FrTl2NbSe2S2 [Fmm2] was studied in hybrid DFT (HSE06) (remark: doubtful: it includes the strain energy of another functional's geometry), where its energy of mixing from FrTl2NbS4 and FrTl2NbSe4 in the I-42m structure equals -12.93 meV/atom.